Computed values

At the r2SCAN molecular dynamics level, the recoil ejection of Mo from the surface of initially clean Mo(110) surface with H at a coverage of 3.6 × 10¹⁴ cm⁻² (kick along the outward normal to the Mo atom, which has 10 Mo-Mo and 1 Mo-H bonds to the surface and lies 1.07 Å below the highest atom, 0.84 nm² cell at 0 K, one trajectory after a recoil of 8.206 eV) shows an upward displacement of the Mo atom at 13.99 fs of 0.55 Å, an upward displacement of the Mo atom at 27.19 fs of 1.03 Å, an upward displacement of the Mo atom at 42.59 fs of 1.54 Å, an upward displacement of the Mo atom at 60.19 fs of 2.04 Å, an upward displacement of the Mo atom at 79.99 fs of 2.53 Å and an upward displacement of the Mo atom at 104.19 fs of 3.02 Å.